First-principles data

With DFT (r2SCAN), we obtain for the (110) surface of YbPO4 (I41/amd) (ending in 2 O over YbP) a shift of the outer O atoms toward the vacuum, relative to the slab midplane of 0.06 Å.
Calculations on YPt$_{2}$In(10$\bar{1}$0) surface (P6$_{3}$/mmc, No. 194) (terminated by half a layer of In over YPt$_{2}$) with DFT (r2SCAN) yield a shift of the outer In atoms toward the vacuum, relative to the slab midplane of 0.00 Å.